Simulation summary

compound; case; method; remark; result
zinc-blende Ge0.5Si0.5; Pd incorporated on the Si sublattice (Pd_Si); DFT-r2SCAN; -; Bader charge of the Pd atom (defect charge +1) -0.43 e
reaction MoH2(cyclo[CCHCHCHCH])(Cp)* → MoH2(Cp)* + cyclo[CCHCHCHCH]* on Mo/N-terminated β-Mo2N(001); -; harmonic transition-state theory on r²SCAN+rVV10//rev-vdW-DF2; the same calculation in rev-vdW-DF2 missed its lab check on barriers; log10 of the backward rate constant in s⁻¹ (300 °C, per site at unit coverages) 8.5
SiH3N(CH3)2* → N(CH3)2* + SiH3* on silicon-terminated tetragonal WSi2(112) with 4.8 preadsorbed CH3/nm²; 1.24 nm² of surface per periodic cell; r²SCAN+rVV10//rev-vdW-DF2; "the same calculation in rev-vdW-DF2 missed its lab check on clean surfaces' barriers; the layer rearranges into a higher form than its reference, and a lower one may exist"; "activation barrier from the adsorbed reactant 1.09 eV; energy of the transition state relative to the gas-phase reactant 0.75 eV"
In-Ga-Zn oxide (amorphous, 5:1:6 metal atomic ratio); "Zn atom (bonded to 4 O; 3.40 Å from the defect) at interstitial H (charge +1; as a hydroxyl; nearest metals In at 2.4 Å, Zn at 2.5 Å, In at 2.6 Å, In at 2.7 Å and In at 3.0 Å)"; HSE06 on r²SCAN geometries; "such values missed their lab check; a learned potential made the glass"; quadrupole coupling C_Q of ⁶⁷Zn 28.6 MHz
Al(N(CH3)2)2(EtCp) adsorbed on Al-terminated Ni2Al3(10-11); -; r²SCAN+rVV10//rev-vdW-DF2; "the same calculation in rev-vdW-DF2 missed its lab check on binding energies; an adsorbate's ring lies on the surface, and has nearly left its metal"; "harmonic free energy of adsorption at 10 Pa (200 °C) -1.80 eV; harmonic free energy of adsorption at 10 Pa (300 °C) -1.43 eV; harmonic free energy of adsorption at 10 Pa (400 °C) -1.06 eV"
transition state for B diffusion into Si-terminated ZrSi2(021); axes c < a < b, 1.6 B atoms/nm², between its most stable site on the surface and that up to 2.58 Å deep; rev-vdW-DF2; the saddle leads to a state with a displaced host atom; "vibrational frequency of B in the fixed host (lower of two modes across the path) 343 cm⁻¹; vibrational frequency of B in the fixed host (higher of two modes across the path) 382 cm⁻¹"
Nb diffusion along the (10-12)[1-210] symmetric tilt grain boundary in hcp Ru; -; DFT-r2SCAN; this method missed its lab check; "migration barrier of the pair of substitutional Nb and a vacancy on Ru sites (along [1-210]) 2.42 eV; migration barrier of the pair of substitutional Nb and a vacancy on Ru sites (along [10-1-1]) 3.05 eV"
reaction Ir(EtCp)(cod)* + O* → Ir(cyclo[C(CHCH3)CHCHCHCH])(cod)* + OH* on Ir(111); cod: 1,5-cyclooctadiene; harmonic transition-state theory on rev-vdW-DF2; "this method missed its lab check on barriers; an adsorbate's ring lies on the surface, and has nearly left its metal"; log10 of the backward rate constant in s⁻¹ (300 °C, per site at unit coverages) -18.4